Calculated properties

hybrid DFT (HSE06) predicts that H interstitial adjacent to the Ga-terminated GaAs(001)/HfO2 interface (2.5 Å into the GaAs from interface 2, the lower cation-terminated (001) face of GaAs against HfO2, bonded to 1 As at charge +1, bonded to 1 Ga at charge -1) (remark: one site in one model; this method missed its lab check) has a thermodynamic charge transition level ε(+1/-1) referenced to the GaAs valence band maximum of 0.72 eV, a depth of the (+1/-1) level below the GaAs conduction band minimum of 0.53 eV, a (+1/-1) charge transition level above the a-HfO2 VBM of 2.93 eV and an Ec − E(+1/-1), amorphous HfO2 of 2.62 eV.
hybrid DFT (HSE06) predicts that O interstitial adjacent to the Ga-terminated GaAs(001)/Al2O3 interface (6.2 Å into the amorphous Al2O3 from interface 1, the upper cation-terminated (001) face of GaAs against Al2O3, bonded to 1 Al + 1 O at charge 0, bonded to 3 Al at charge -2) (remark: one site in one model; one charge is only metastable; the defect moves or rebonds away from this site; not converged with the cell's size; its depth differs with its charge; this method missed its lab check) has a thermodynamic charge transition level ε(0/-2) referenced to the GaAs valence band maximum of -0.34 eV, a depth of the (0/-2) level below the GaAs conduction band minimum of 1.59 eV, a (0/-2) charge transition level above the a-Al2O3 VBM of 2.46 eV and an Ec − E(0/-2), amorphous Al2O3 of 2.97 eV.
hybrid DFT (HSE06) predicts that a single arsenic vacancy near the interface of fully strained Al0.25Ga0.75As on (001)-oriented GaAs (2.1 Å into Al0.25Ga0.75As from interface no. 1, site having 1 Al and 3 Ga atoms as bonding partners) (remark: one site in one model; not converged with the cell's size; this method missed its lab check) has a thermodynamic charge transition level ε(+1/-1) referenced to the GaAs valence band maximum of 0.65 eV, a depth of the (+1/-1) level below the GaAs conduction band minimum of 0.60 eV, a thermodynamic charge transition level ε(+1/-1) referenced to the Al0.25Ga0.75As valence band maximum of 0.79 eV, a depth of the (+1/-1) level below the Al0.25Ga0.75As conduction band minimum of 0.78 eV, a thermodynamic charge transition level ε(-1/-3) referenced to the GaAs valence band maximum of 1.11 eV and a depth of the (-1/-3) level below the GaAs conduction band minimum of 0.14 eV.